[PBE] CaIBr (No. 14): magnetic moment = 0.00 μB/atom
[r2SCAN] VGaF4 (No. 12) (remark: the magnetic order is undecided): magnetic moment = 0.50 μB/atom
[PBE] Ba9Ag2As2S7 (No. 166): magnetic moment = 0.00 μB/atom
[r2SCAN] Ba3TaO8As (No. 160): magnetic moment = 0.00 μB/atom
[r2SCAN] Lu3BC (Pm-3m): magnetic moment = 0.00 μB/atom
[r2SCAN+rVV10] CdCsBr3 (No. 194): magnetic moment = 0.00 μB/atom
[r2SCAN+U] Mn3O7 (No. 2) (remark: the magnetic order is undecided): magnetic moment = 0.10 μB/atom
[r2SCAN] Ba3Al2Si3 (P-62m): magnetic moment = 0.00 μB/atom
[r2SCAN] Zr2CuGa8 (P4/mmm): magnetic moment = 0.00 μB/atom
[r2SCAN] Al2IrNa (No. 225): magnetic moment = 0.00 μB/atom
[r2SCAN] ReTiO4 (No. 12): magnetic moment = 0.00 μB/atom
[vdW-DF2] H3P2OI3 (No. 1): magnetic moment = 0.00 μB/atom
[r2SCAN+rVV10] TlNi2Ti4 (No. 139): magnetic moment = 0.00 μB/atom
[r2SCAN+rVV10] Mn2Rb9Se4Cl5 (No. 139): magnetic moment = 0.00 μB/atom
[r2SCAN+D4] SbAsS2F2 (No. 26): magnetic moment = 0.00 μB/atom
[r2SCANh] GaMg2CuS4 (No. 121): magnetic moment = 0.00 μB/atom